Calculations on one impact of a neutral 50 eV Xe atom on Si(100)-(2×1), with one Cl on each dimer atom (incident along the normal, aimed at a point 0.1 Å from the highest Si atom, on a line that passes 0.75 Å from Cl 1.9 Å above the top and 0.10 Å from Si at the top, slab at 0 K) with PBEsol on r²SCAN geometries (remark: not checked against measurements; a longer run might end differently; not converged with the k-mesh; one trajectory, not a mean) yield a net energy change of the relaxed slab plus any departed species at rest, relative to the pristine slab and the free projectile of 6.76 eV.